| formula | symmetry | case | theory | avg. 1NN radial relaxation around the defect (+ outward, − inward) [Å] | maximum atomic displacement in the host lattice [Å] |
|---|---|---|---|---|---|
| ScAlCl6 | R3, #146 | neutral aluminum antisite on the scandium site, periodic cell with 32 atoms | r²SCAN+D3(BJ) | -0.152 | 0.170 |
| KScSeTe | R3m, #160 | neutral potassium vacancy, periodic cell with 28 atoms | r2SCAN | -0.004 | 0.109 |
| Y3Ag2Al | P-3m1 | neutral Ag vacancy, 36-atom cell | r2SCAN | -0.022 | 0.118 |
| Lu5Ge3O | P63/mcm, #193 | neutral germanium vacancy, periodic cell with 36 atoms | r2SCAN | -0.008 | 0.110 |